## Cs2MoS4 (Pnma)
r2SCAN+rVV10 results
ρ$_{calc}$: 3.55 g/cm³
energy above the convex hull of competing phases: -72 meV per atom
atomisation energy per atom: 4.03 eV per atom

## Nb5Se4 (I4/m)
r²SCAN results
ρ$_{calc}$: 7.60 g/cm³
energy above the convex hull of competing phases: 12 meV per atom
atomisation energy per atom: 5.50 eV per atom
N(E$_F$): 0.53 per eV per atom

## Pt$_2$Si$_3$ (P6$_3$/mmc)
r²SCAN results
ρ$_{calc}$: 9.91 g/cm³
energy above the convex hull of competing phases: 17 meV per atom
atomisation energy per atom: 5.61 eV per atom
N(E$_F$): 0.24 per eV per atom

## Na$_2$Cu$_5$Si$_4$O$_{14}$ (P$\bar{1}$)
r2SCAN+U+rVV10 results
ρ$_{calc}$: 4.08 g/cm³
energy above the convex hull of competing phases: 14 meV per atom

## Co$_2$Ge (Pnma)
r²SCAN results
ρ$_{calc}$: 9.30 g/cm³
energy above the convex hull of competing phases: 83 meV per atom
atomisation energy per atom: 4.41 eV per atom
N(E$_F$): 0.58 per eV per atom
experiment: Co2Ge (hexagonal, P63/mmc): density 8.91 g/cm³ (theoretical)

## Mn$_5$Co (Cmmm)
r²SCAN results
ρ$_{calc}$: 6.80 g/cm³
energy above the convex hull of competing phases: 52 meV per atom
atomisation energy per atom: 3.54 eV per atom
N(E$_F$): 0.66 per eV per atom

## Sr$_2$CuF$_6$ (Cmce)
r2SCAN+U results
ρ$_{calc}$: 4.37 g/cm³
energy above the convex hull of competing phases: 3 meV per atom
experiment: Sr2CuF6 (P-4b2): density 4.36 g/cm³ (X-ray density, X-ray powder diffraction)

## Ag2BeSiS4 (I-4)
r²SCAN results
ρ$_{calc}$: 4.14 g/cm³
energy above the convex hull of competing phases: -3 meV per atom
atomisation energy per atom: 3.91 eV per atom

## Y$_{12}$Co$_6$Ge (Im$\bar{3}$)
r²SCAN results
ρ$_{calc}$: 5.50 g/cm³
energy above the convex hull of competing phases: 42 meV per atom
atomisation energy per atom: 4.46 eV per atom
N(E$_F$): 0.50 per eV per atom

## Ca2Al3Si (R-3m)
r²SCAN results
ρ$_{calc}$: 2.60 g/cm³
energy above the convex hull of competing phases: 33 meV per atom
atomisation energy per atom: 3.64 eV per atom
N(E$_F$): 0.38 per eV per atom

## Cu$_5$O$_2$(PO$_4$)$_2$ (P$\bar{1}$)
r2SCAN+U results
ρ$_{calc}$: 4.76 g/cm³
energy above the convex hull of competing phases: 10 meV per atom

## Zr8Ru3Zn (P4/mmm)
r²SCAN results
ρ$_{calc}$: 7.83 g/cm³
energy above the convex hull of competing phases: 28 meV per atom
atomisation energy per atom: 5.88 eV per atom
N(E$_F$): 0.78 per eV per atom

## Cs2Li2SiO4 (P-1)
r²SCAN results
ρ$_{calc}$: 4.30 g/cm³
energy above the convex hull of competing phases: -24 meV per atom
atomisation energy per atom: 4.66 eV per atom

## tetragonal cesium hexabromotungstate(IV) (I4/mmm)
r²SCAN results
ρ$_{calc}$: 4.81 g/cm³
energy above the convex hull of competing phases: -59 meV per atom
atomisation energy per atom: 3.24 eV per atom

## CaHgSn$_2$As$_4$ (I$\bar{4}$)
r2SCAN+rVV10 results
ρ$_{calc}$: 5.42 g/cm³
energy above the convex hull of competing phases: 124 meV per atom
atomisation energy per atom: 3.04 eV per atom

## ScSbS$_3$ (P2$_1$/m)
r2SCAN+rVV10 results
ρ$_{calc}$: 3.76 g/cm³
energy above the convex hull of competing phases: 48 meV per atom
atomisation energy per atom: 4.47 eV per atom

## Pr$_2$SnSi$_2$Se$_8$ (Cc)
r²SCAN results
ρ$_{calc}$: 5.04 g/cm³
energy above the convex hull of competing phases: -3 meV per atom

## LiSi$_3$P$_3$ (Pbam)
r²SCAN results
ρ$_{calc}$: 1.99 g/cm³
energy above the convex hull of competing phases: 48 meV per atom
atomisation energy per atom: 3.96 eV per atom

## Ni$_5$O$_4$(AsO$_4$)$_2$ (C2/m)
r²SCAN results
ρ$_{calc}$: 5.27 g/cm³
energy above the convex hull of competing phases: 39 meV per atom
atomisation energy per atom: 4.47 eV per atom
N(E$_F$): 0.24 per eV per atom

## GaMoF6 (R-3)
r2SCAN+U results
ρ$_{calc}$: 4.56 g/cm³
energy above the convex hull of competing phases: -5 meV per atom

## InF3 (R-3c)
r²SCAN results
ρ$_{calc}$: 4.83 g/cm³
energy above the convex hull of competing phases: -919 meV per atom
atomisation energy per atom: 4.06 eV per atom
experiment: density 4.39 g/cm³ (hexagonal, 298 K), cohesive energy 4.31 eV per atom (heats of formation)

## NaCuTiS$_3$ (Pnma)
r²SCAN results
ρ$_{calc}$: 3.47 g/cm³
energy above the convex hull of competing phases: -22 meV per atom
atomisation energy per atom: 4.33 eV per atom

## CuAlTeS (Cc)
r²SCAN results
ρ$_{calc}$: 4.62 g/cm³
energy above the convex hull of competing phases: 45 meV per atom
atomisation energy per atom: 3.83 eV per atom

## Sm$_2$FeGe$_4$ (Amm2)
GGA-PBEsol results
ρ$_{calc}$: 7.92 g/cm³
energy above the convex hull of competing phases: 17 meV per atom
N(E$_F$): 0.64 per eV per atom

## LiSrP (P6$_3$/mmc)
r²SCAN results
ρ$_{calc}$: 3.13 g/cm³
energy above the convex hull of competing phases: -69 meV per atom
atomisation energy per atom: 3.41 eV per atom

## La$_2$Ru (Pnma)
r²SCAN results
ρ$_{calc}$: 7.51 g/cm³
energy above the convex hull of competing phases: -31 meV per atom
atomisation energy per atom: 5.04 eV per atom
N(E$_F$): 0.61 per eV per atom

## Ruddlesden–Popper Sr$_3$V$_2$O$_7$
r²SCAN results
ρ$_{calc}$: 5.33 g/cm³
energy above the convex hull of competing phases: -1 meV per atom
atomisation energy per atom: 5.93 eV per atom
N(E$_F$): 0.22 per eV per atom

## Ag$_3$Ni$_4$ScO$_{12}$ (Im$\bar{3}$)
r²SCAN results
ρ$_{calc}$: 6.81 g/cm³
energy above the convex hull of competing phases: 83 meV per atom
atomisation energy per atom: 4.30 eV per atom
N(E$_F$): 0.15 per eV per atom

## Mn$_5$SiC (Cmcm)
r²SCAN results
ρ$_{calc}$: 6.69 g/cm³
energy above the convex hull of competing phases: 15 meV per atom
atomisation energy per atom: 4.24 eV per atom
N(E$_F$): 0.56 per eV per atom
experiment: Mn5SiC (Cmc21): density 6.67 g/cm³ (X-ray density, X-ray diffraction)

## Th$_2$Ni$_3$P$_4$ (P$\bar{4}$m2)
r²SCAN results
ρ$_{calc}$: 8.68 g/cm³
energy above the convex hull of competing phases: 49 meV per atom
atomisation energy per atom: 5.47 eV per atom
N(E$_F$): 0.28 per eV per atom

## Li$_6$CrH$_8$ (Fm$\bar{3}$m)
r²SCAN results
ρ$_{calc}$: 1.27 g/cm³
energy above the convex hull of competing phases: 41 meV per atom
atomisation energy per atom: 2.47 eV per atom
N(E$_F$): 0.10 per eV per atom

## Nb$_6$Mo$_5$Rh (Immm)
r²SCAN results
ρ$_{calc}$: 9.54 g/cm³
energy above the convex hull of competing phases: -11 meV per atom
atomisation energy per atom: 6.22 eV per atom
N(E$_F$): 0.55 per eV per atom